Simulation summary

Compound & Symmetry & System & Theory & Remark & Result \\
\hline
RuLiO₃ (001) & P2₁/m, No. 11 & 14.2 Å film & HSE & - & calculated energy gap 0.00 eV \\
Al₃B₃P₄As₂ & P3m1, No. 156 & neutral B vacancy defect (next to 4 P), 48-atom cell & r²SCAN & - & average displacement of first-nearest-neighbor atoms away from the defect site 0.027 Å; maximum change in position of a host atom 0.449 Å \\
Co3PdPtNi3 & Fmmm & - & PET-OMat-S (machine-learned potential) & - & bulk modulus 177 GPa \\
MnY₆As₂ & P6̄2m, No. 189 & - & GGA-PBEsol & - & density of states within about 0.2 eV of the Fermi energy 0.903 states/eV per atom; spin polarisation near the Fermi level -7.16 %; G_Hill 30.49 GPa; Hill-averaged Young's modulus 78.58 GPa; c11 98.84 GPa; c12 61.97 GPa \\
zircon-type VGdO₄ & - & - & GGA-PBEsol & - & maximum local spin moment 6.811 μ_B \\
MgAgCl3 & P21/m & neutral Cl vacancy (next to 3 Mg), 40-atom cell & GGA-PBEsol & - & average displacement of first-nearest-neighbor atoms away from the defect site 0.377 Å; maximum change in position of a host atom 0.754 Å \\
Fe2Ga2S5 & P-3m1 & sheet, 1 layer & r²SCAN+rVV10 & not the ground state & maximum local spin moment 3.566 μ_B \\
W2Fe3P & P63/mmc & neutral Fe-on-P antisite, 36-atom cell & r²SCAN & - & density of states within about 0.4 eV of the Fermi energy 0.682 states/eV per atom; spin polarisation near the Fermi level -6.31 %; total magnetic moment per cell 46.61 μ_B; maximum local spin moment 2.623 μ_B \\